First-principles data

Crystal; Symmetry; System; Method; Remark; Result
Ba₃FeSn₂O₉; P3̄m1; uniaxially strained by -0.8% along [112̄0]; r2SCAN meta-GGA; -; mean transverse strain 0.244 %
Zr₄Co₂NiZn; R3̄m; -; r2SCAN meta-GGA; -; bulk modulus 143 GPa
SnSiC₃; R3m; -; rMS-RPBEl; doubtful: it includes the strain energy of another functional's geometry; formation energy 0.9 eV/atom
Ba₂Ca₂Zn₂AsPBi₂; Cm; constrained to the Ba₂Ca₂Cd₂AsPBi₂ lattice; r2SCAN meta-GGA; doubtful: the result may have an error that comes from the set-up or the analysis; mean distance from the Zn site to its first shell of neighbours 2.818 Å